First-principles data

Compound	Space group	System	Functional	Remark	me* [m_0]	lab value
C14N2H6SeS	P1, no. 1	-	r²SCAN+D3(BJ)	-	0.44	-
KIn3As2Se2	P-4m2	-	SG4	-	0.07	-
Sr2SH2	I4/mmm, no. 139	-	DFT (PBEsol)	-	0.45	-
Cd3GeS3Te	Amm2, no. 38	-	DFT-LDA	-	0.36	-
Ga2SiO5	Pnma, no. 62	at 9 GPa	r2SCAN meta-GGA	-	0.37	-
C6H8Al2O4	P-1	+1% uniaxial strain along [001]	rMS-RPBEl	-	0.85	-
C4H4FN3O	P2_1/c, no. 14	at 6 GPa	SCAN	doubtful	2.88	-
BaZrO3	I4/mcm, no. 140	+2.25% shear strain between [100] and [001]	optPBE-vdW	doubtful: the result may have an error that comes from the set-up or the analysis	0.55	-
Kr	Fm-3m, no. 225	at 1.5 GPa	DFT-LDA	-	0.41	Kr (solid, Fm-3m) at ambient pressure: electron mass 0.5 m_e (from Wannier series of methyl iodide impurity, impurity absorption spectra)
Be3HgS4	P-43m	-	SCAN	-	0.22	-
ScLuO3	R-3c, no. 167	-	DFT (PBEsol)	-	0.62	-
Pb2ScBiSn2O9	Cmmm, no. 65	-	OFR2	-	0.42	-